Calculated properties

When a two-dimensional crystal of beta-GaSe (3 layers) is calculated with r2SCAN+D3(BJ), the conduction band minimum below the vacuum level is 3.70 eV. As measured, GaSe (phase not stated) has an electron affinity of 3.35 eV. We ran MACE-MPA-0 (machine-learned potential) on the (110) surface of Cu$_{4}$OSe (space group P$\bar{4}$3m) (13.2 Å film) and found that its specific surface energy is 0.21 J/m2.